hexagonal GaN, tin–lithium defect pair (Sn_Ga–Li_Ga), charge 0, spin 1/2, about C1 symmetry, nucleus: Ga with 4 N at 1.94 to 1.95 Å, 3.51 Å from the atom with the most spin; HSE06 (remark: the isotropic part lacks core polarization); ⁶⁹Ga isotropic hyperfine coupling -10.3 MHz; ⁶⁹Ga anisotropic hyperfine parameter b (A∥ = a + 2b) 0.47 MHz
zinc blende GaAs, vacancy–silicon defect pair (V_As–Si_As), charge -1, spin 1/2, about C1 symmetry, nucleus: Ga with 4 As at 2.45 to 2.46 Å, 4.13 Å from the atom with the most spin; HSE06 (remark: this charge is never the stable one; the isotropic part lacks core polarization); ⁶⁹Ga isotropic hyperfine coupling 148 MHz; ⁶⁹Ga anisotropic hyperfine parameter b (A∥ = a + 2b) 6.14 MHz
zinc-blende GaP (space group F-43m), Nb on Ga's site, charge +1, spin 1/2, about D2d symmetry, nucleus: Ga with 4 P at 2.35 to 2.38 Å, 3.91 Å from the atom with the most spin, mean of 8 alike; PBEsol on HSE06 geometries (remark: the isotropic part lacks core polarization); ⁶⁹Ga isotropic hyperfine coupling 107 MHz; ⁶⁹Ga anisotropic hyperfine parameter b (A∥ = a + 2b) 4.44 MHz
β-Ga₂O₃, molybdenum-for-gallium substitution, charge 0, spin 3/2, on the Ga site with 6 O at a mean 2.00 Å, about Cs symmetry, nucleus: Ga with 4 O at 1.83 to 1.87 Å, 3.43 Å from the atom with the most spin, mean of 2 alike; DD-PBE0 on HSE06 geometries (remark: the isotropic part lacks core polarization); ⁶⁹Ga isotropic hyperfine coupling 13.1 MHz; ⁶⁹Ga anisotropic hyperfine parameter b (A∥ = a + 2b) 0.69 MHz
diamond-cubic Ge (space group Fd-3m), vacancy–gallium defect pair (V_Ge–Ga_Ge), at the measured lattice, charge 0, spin 1/2, about Cs symmetry, nucleus: Ga with 3 Ge at 2.42 to 2.43 Å, part of the defect, 3.98 Å from the atom with the most spin; HSE06 (remark: sensitive to the k-mesh; the isotropic part lacks core polarization); ⁶⁹Ga isotropic hyperfine coupling 5.97 MHz; ⁶⁹Ga anisotropic hyperfine parameter b (A∥ = a + 2b) 0.86 MHz
ZrHfO₄ (space group Pc), gallium–aluminum defect pair (Ga_Hf–Al_Zr), polar orthorhombic phase, Hf and Zr in alternate (001) planes, charge -1, spin 1/2, about C1 symmetry, nucleus: Ga with 5 O at 1.92 to 2.12 Å, part of the defect, 2.31 Å from the atom with the most spin; HSE06 (remark: this charge is never the stable one; the isotropic part lacks core polarization); ⁶⁹Ga isotropic hyperfine coupling -22.3 MHz; ⁶⁹Ga anisotropic hyperfine parameter b (A∥ = a + 2b) -0.25 MHz
MgO (space group Fm-3m), hydrogen–gallium defect pair (Hᵢ–Ga_Mg), charge +1, spin 1/2, about C4v symmetry, nucleus: Ga with 1 H at 1.70 Å and 5 O at 1.85 to 2.12 Å, part of the defect, 1.7 Å from the atom with the most spin; r2SCAN on HSE06 geometries (remark: this charge is never the stable one; the isotropic part lacks core polarization; in a test radical the isotropic part was over 25% off the all-electron value); ⁶⁹Ga isotropic hyperfine coupling 4169 MHz; ⁶⁹Ga anisotropic hyperfine parameter b (A∥ = a + 2b) 67.3 MHz